Computed values

| formula | space group | system | theory | remark | result |
|---|---|---|---|---|---|
| ordered Mg₀.₂₅Zn₀.₇₅Se | No. 215 | O interstitial defect (Oᵢ), chemically ordered alloy, elemental reservoirs (Δμi = 0 for all species) | r2SCAN with HSE06 band edges | a lower state may be missing; not checked against measurements | formation energy with Fermi level in mid gap -0.35 eV; most stable charge with Fermi level in mid gap 0.00 e |
| m-HfO₂ | - | W dopant on a Hf site next to a H interstitial defect (W_Hf–Hᵢ), total spin moment of 2 μB in the +1 charge state and 1 μB in the 0 charge state, with a metastable structure in the +1 charge state | DD-r2SCAN + one-dimensional multiphonon theory with HSE06 coupling | the carrier changes its orbital on the way; one vibration describes it poorly; the host also self-traps holes; such values missed their lab check badly, and real capture can be far faster | direct multiphonon capture cross-section at 300 K (hole capture at charge 0) 3.8e-18 cm² |
| bilayer of GaSe-type GaInSe2 (Se-Ga-In-Se from the bottom) on ZrSe2 sliding from AbC AbbA to AbC BccB stacking | - | bottom-up stacking notation, uppercase anions, strained into a commensurate 1×1 cell | LDA | not checked against measurements | lattice constant 3.766 Å; change in the electrostatic potential step (vacuum above minus below) -41.1 mV; switchable 2D polarization (half the magnitude of the change in the vertical dipole per area) 0.182 pC/m; sliding barrier (out of AbC AbbA stacking) 36.85 meV per unit cell; sliding barrier per area (out of AbC AbbA stacking) 3.000 meV/Å²; sliding barrier (out of AbC BccB stacking) 4.36 meV per unit cell |
| Al(CH₃)₃I* dissociating to Al(CH₃)₂I* + CH₃* on Al/Cu-terminated η2 CuAl(001) in the b < c < a axis convention | - | - | optB88-vdW//rev-vdW-DF2 | this method puts whole depositions too far uphill | reaction energy (each species adsorbed separately) -0.75 eV |
| amorphous phase of Nb₂O₅ | - | reaction Nb-O + CH3OH → Nb-OCH3 + H-O of one molecule with one Nb-O bond, single 2.05 Å bond picked for low TS energy, attacked Nb 6-fold coordinated by O, leaving O 2-fold coordinated by Nb, bond angle at that O 135° | rev-vdW-DF2 on r2SCAN+rVV10 geometries | barely checked against measurements; a learned potential made the glass; probably about 0.2 eV too low, to judge by coupled cluster on molecules; the search is unsure in glasses with a metal; the attacked bond doesn't fully break | transition-state energy (relative to the free gas and the empty glass) 0.36 eV; activation barrier (from the molecule's lowest state beside the bond) 1.04 eV |
| SiH₂Cl₂* dissociating to SiHCl₂* + H* on Co/Si-terminated CoSi(100) at 0.6 iPr-dad/nm² | - | 1.56 nm² cell, iPr-dad: 1,4-diisopropyl-1,4-diazabutadiene | r2SCAN+rVV10//rev-vdW-DF2 | the same calculation in rev-vdW-DF2 missed its lab check on clean surfaces' barriers; the slab's lower magnetic state isn't used | reverse activation barrier from the separately adsorbed products 0.59 eV; energy of the transition state relative to the gas-phase reactant -1.80 eV |
| free-standing Hf₀.₅Zr₀.₅O₂ slab (parent phase: monoclinic P21/c, orientation: (101), cation layers: 8) | - | alternating Hf and Zr planes, 3 H₂O adsorbed per 41 Å² cell on each surface | r2SCAN+rVV10 | not checked against measurements | surface stress along the cell's 5.21 Å edge (positive if tensile) 1.23 N/m; surface stress perpendicular to the cell's 5.21 Å edge (positive if tensile) -1.14 N/m; magnitude of the shear surface stress along the cell's 5.21 Å edge 0.02 N/m |
| Cu | No. 225 | randomly distributed In_Cu substitutional defects, N_defects/N_sites = 25.0/100, static ions, directional average | LDA + Kubo-Greenwood on PBEsol geometries | the lattice partly rebuilt itself on relaxing; a cell changed shape, which a film might not allow | residual resistivity 21.4 μΩ cm; residual resistivity per defect concentration 0.86 μΩ cm per % of sites |